Computed values

Ba2SrAl6Si2O16 (No. 5)
functional: r2SCAN
calculated VBM–CBM gap: 4.87 eV